Calculated properties

scalar-relativistic MP2 predicts that a two-atom system of uncharged Lu and Tl in free space (lowest electronic state found, relative to the separate atoms) (remark: not checked against measurements; lacks spin-orbit coupling, which matters here) has an interaction energy (1.2 Å apart) of 131.3 eV, an interaction energy (1.3 Å apart) of 86.98 eV, an interaction energy (1.4 Å apart) of 58.24 eV, an interaction energy (1.5 Å apart) of 39.04 eV, an interaction energy (1.6 Å apart) of 26.22 eV and an interaction energy (1.8 Å apart) of 11.61 eV.
scalar-relativistic PBE0 gives a two-atom system of uncharged He and Cr in free space (lowest electronic state found, relative to the separate atoms) (remark: not checked against measurements) an interaction energy (0.05 Å apart) of 9666.3 eV, an interaction energy (0.07 Å apart) of 6129.4 eV, an interaction energy (0.1 Å apart) of 3634.1 eV, an interaction energy (0.125 Å apart) of 2567.2 eV, an interaction energy (0.15 Å apart) of 1909.2 eV and an interaction energy (0.2 Å apart) of 1154.5 eV.
scalar-relativistic CCSD(T) gives a two-atom system of uncharged Ne and Mn in free space (lowest electronic state found, relative to the separate atoms) (remark: not checked against measurements) an interaction energy (0.125 Å apart) of 12099.1 eV, an interaction energy (0.15 Å apart) of 8755.3 eV, an interaction energy (0.2 Å apart) of 4981.8 eV, an interaction energy (0.25 Å apart) of 3106.4 eV, an interaction energy (0.3 Å apart) of 2088.3 eV and an interaction energy (0.35 Å apart) of 1470.6 eV.
scalar-relativistic CCSD(T) predicts that a two-atom system of uncharged H and Cs in free space (lowest electronic state found, relative to the separate atoms) (remark: not checked against measurements) has an interaction energy (0.25 Å apart) of 736.6 eV, an interaction energy (0.35 Å apart) of 348.9 eV, an interaction energy (0.4 Å apart) of 254.0 eV, an interaction energy (0.45 Å apart) of 190.5 eV, an interaction energy (0.5 Å apart) of 146.7 eV and an interaction energy (0.6 Å apart) of 91.15 eV.
scalar-relativistic PBE0 predicts that a two-atom system of uncharged V and Sb in free space (lowest electronic state found, relative to the separate atoms) (remark: not checked against measurements) has an interaction energy (2 Å apart) of 0.474 eV, an interaction energy (2.2 Å apart) of -1.255 eV and an interaction energy (2.4 Å apart) of -1.852 eV.
scalar-relativistic ωB97M-V gives a two-atom system of uncharged Li and Ag in free space (lowest electronic state found, relative to the separate atoms) (remark: not checked against measurements) an interaction energy (1.4 Å apart) of 3.977 eV, an interaction energy (1.5 Å apart) of 2.158 eV, an interaction energy (1.6 Å apart) of 0.891 eV, an interaction energy (1.8 Å apart) of -0.639 eV and an interaction energy (2 Å apart) of -1.396 eV.
scalar-relativistic MP2 predicts that a two-atom system of uncharged Be and O in free space (lowest electronic state found, relative to the separate atoms) (remark: not checked against measurements) has an interaction energy (0.4 Å apart) of 171.2 eV, an interaction energy (0.45 Å apart) of 128.8 eV, an interaction energy (0.5 Å apart) of 100.1 eV, an interaction energy (0.6 Å apart) of 62.97 eV, an interaction energy (0.7 Å apart) of 35.86 eV and an interaction energy (0.8 Å apart) of 17.52 eV.
scalar-relativistic PBE0 predicts that an isolated pair of neutral Mg and Sr atoms (lowest electronic state found, relative to the separate atoms) (remark: not checked against measurements) has an interaction energy (0.2 Å apart) of 8662.3 eV, an interaction energy (0.25 Å apart) of 5407.0 eV, an interaction energy (0.3 Å apart) of 3529.1 eV, an interaction energy (0.35 Å apart) of 2408.9 eV, an interaction energy (0.4 Å apart) of 1716.6 eV and an interaction energy (0.45 Å apart) of 1268.4 eV.
scalar-relativistic LDA gives a two-atom system of uncharged Rh and Pb in free space (lowest electronic state found, relative to the separate atoms) (remark: not checked against measurements) an interaction energy (0.4 Å apart) of 8212.1 eV, an interaction energy (0.45 Å apart) of 5732.7 eV, an interaction energy (0.5 Å apart) of 4128.5 eV, an interaction energy (0.6 Å apart) of 2295.4 eV, an interaction energy (0.7 Å apart) of 1325.7 eV and an interaction energy (0.8 Å apart) of 782.3 eV.
scalar-relativistic r²SCAN gives a two-atom system of uncharged As and Ta in free space (lowest electronic state found, relative to the separate atoms) (remark: not checked against measurements) an interaction energy (0.35 Å apart) of 8313.4 eV, an interaction energy (0.4 Å apart) of 5634.1 eV, an interaction energy (0.45 Å apart) of 3956.3 eV, an interaction energy (0.5 Å apart) of 2845.5 eV, an interaction energy (0.6 Å apart) of 1502.4 eV and an interaction energy (0.7 Å apart) of 824.3 eV.
scalar-relativistic r²SCAN predicts that an isolated pair of neutral Ar and Au atoms (lowest electronic state found, relative to the separate atoms) (remark: not checked against measurements) has an interaction energy (1.3 Å apart) of 41.73 eV, an interaction energy (1.4 Å apart) of 27.36 eV, an interaction energy (1.5 Å apart) of 17.86 eV, an interaction energy (1.6 Å apart) of 11.60 eV, an interaction energy (1.8 Å apart) of 4.843 eV and an interaction energy (2 Å apart) of 2.019 eV.
scalar-relativistic ωB97M-V predicts that a two-atom system of uncharged Zn and I in free space (lowest electronic state found, relative to the separate atoms) (remark: not checked against measurements) has an interaction energy (2.2 Å apart) of -0.778 eV and an interaction energy (2.4 Å apart) of -1.226 eV.
scalar-relativistic Hartree-Fock predicts that a two-atom system of uncharged Ga and Hg in free space (lowest electronic state found, relative to the separate atoms) (remark: not checked against measurements) has an interaction energy (0.35 Å apart) of 8598.1 eV, an interaction energy (0.4 Å apart) of 5897.4 eV, an interaction energy (0.45 Å apart) of 4171.4 eV, an interaction energy (0.5 Å apart) of 2993.2 eV, an interaction energy (0.6 Å apart) of 1572.8 eV and an interaction energy (0.7 Å apart) of 881.5 eV.
scalar-relativistic CCSD(T) gives an isolated pair of neutral K and Mn atoms (lowest electronic state found, relative to the separate atoms) (remark: not checked against measurements) an interaction energy (0.5 Å apart) of 929.2 eV, an interaction energy (0.6 Å apart) of 534.4 eV, an interaction energy (0.7 Å apart) of 296.3 eV, an interaction energy (0.8 Å apart) of 172.8 eV, an interaction energy (0.9 Å apart) of 110.1 eV and an interaction energy (1 Å apart) of 73.59 eV.
scalar-relativistic MP2 predicts that an isolated pair of neutral Si and Re atoms (lowest electronic state found, relative to the separate atoms) (remark: not checked against measurements; lacks spin-orbit coupling, which matters here) has an interaction energy (0.9 Å apart) of 186.8 eV, an interaction energy (1 Å apart) of 117.0 eV, an interaction energy (1.1 Å apart) of 73.81 eV, an interaction energy (1.3 Å apart) of 29.98 eV, an interaction energy (1.5 Å apart) of 10.28 eV and an interaction energy (1.6 Å apart) of 4.976 eV.
scalar-relativistic ωB97M-V gives a two-atom system of uncharged Sr and Nb in free space (lowest electronic state found, relative to the separate atoms) (remark: not checked against measurements) an interaction energy (0.3 Å apart) of 9646.1 eV, an interaction energy (0.35 Å apart) of 6453.1 eV, an interaction energy (0.4 Å apart) of 4548.9 eV, an interaction energy (0.45 Å apart) of 3292.6 eV, an interaction energy (0.5 Å apart) of 2349.9 eV and an interaction energy (0.6 Å apart) of 1286.4 eV.
scalar-relativistic r²SCAN predicts that a two-atom system of uncharged F and Na in free space (lowest electronic state found, relative to the separate atoms) (remark: not checked against measurements) has an interaction energy (0.35 Å apart) of 720.3 eV, an interaction energy (0.4 Å apart) of 504.4 eV, an interaction energy (0.45 Å apart) of 359.8 eV, an interaction energy (0.5 Å apart) of 261.4 eV, an interaction energy (0.6 Å apart) of 146.1 eV and an interaction energy (0.7 Å apart) of 88.57 eV.
scalar-relativistic CCSD(T) predicts that a two-atom system of uncharged V and Fe in free space (lowest electronic state found, relative to the separate atoms) (remark: not checked against measurements) has an interaction energy (1.2 Å apart) of 13.41 eV.
scalar-relativistic MP2 gives a two-atom system of uncharged Au and Tl in free space (lowest electronic state found, relative to the separate atoms) (remark: not checked against measurements; lacks spin-orbit coupling, which matters here) an interaction energy (1.2 Å apart) of 164.4 eV, an interaction energy (1.3 Å apart) of 107.4 eV, an interaction energy (1.4 Å apart) of 70.38 eV, an interaction energy (1.5 Å apart) of 45.26 eV, an interaction energy (1.6 Å apart) of 28.12 eV and an interaction energy (1.8 Å apart) of 9.403 eV.
scalar-relativistic MP2 gives an isolated pair of neutral Ba and Hf atoms (lowest electronic state found, relative to the separate atoms) (remark: not checked against measurements) an interaction energy (0.4 Å apart) of 8525.0 eV, an interaction energy (0.7 Å apart) of 1311.0 eV, an interaction energy (0.8 Å apart) of 776.2 eV, an interaction energy (0.9 Å apart) of 481.9 eV and an interaction energy (1 Å apart) of 309.0 eV.
scalar-relativistic r²SCAN predicts that a two-atom system of uncharged Ge and In in free space (lowest electronic state found, relative to the separate atoms) (remark: not checked against measurements; the basis may hold a barely bound electron too tightly) has an interaction energy (0.45 Å apart) of 3227.0 eV.
scalar-relativistic PBE0 gives an isolated pair of neutral Te and Lu atoms (lowest electronic state found, relative to the separate atoms) (remark: not checked against measurements) an interaction energy (1.5 Å apart) of 37.01 eV, an interaction energy (1.6 Å apart) of 24.65 eV, an interaction energy (1.8 Å apart) of 9.383 eV, an interaction energy (2 Å apart) of 1.676 eV, an interaction energy (2.2 Å apart) of -2.058 eV and an interaction energy (2.4 Å apart) of -3.620 eV.
scalar-relativistic PBE0 gives a two-atom system of uncharged Na and Xe in free space (lowest electronic state found, relative to the separate atoms) (remark: not checked against measurements) an interaction energy (0.6 Å apart) of 675.0 eV, an interaction energy (0.7 Å apart) of 422.3 eV, an interaction energy (0.8 Å apart) of 263.3 eV, an interaction energy (0.9 Å apart) of 165.7 eV, an interaction energy (1 Å apart) of 107.6 eV and an interaction energy (1.1 Å apart) of 72.71 eV.
scalar-relativistic PBE0 gives a two-atom system of uncharged C and As in free space (lowest electronic state found, relative to the separate atoms) (remark: not checked against measurements) an interaction energy (0.4 Å apart) of 813.6 eV, an interaction energy (0.45 Å apart) of 577.8 eV, an interaction energy (0.5 Å apart) of 418.8 eV, an interaction energy (0.6 Å apart) of 233.9 eV, an interaction energy (0.7 Å apart) of 139.6 eV and an interaction energy (0.8 Å apart) of 86.11 eV.